Q: What does PBEsol give for AuIn<sub>4</sub> (#12) (uniaxial strain ε = +0.8% along [010])?
A: The maximum first-shell bond length around gold is 2.804 Å and the ⟨ε<sub>⊥</sub>⟩ is -0.261 %.

Q: What does PBEsol give for AgAu<sub>2</sub> (#71) ((001) in-plane biaxial strain of -4.5%)?
A: The maximum first-shell bond length around gold is 3.112 Å and the out-of-plane strain normal to (001) is 7.527 %.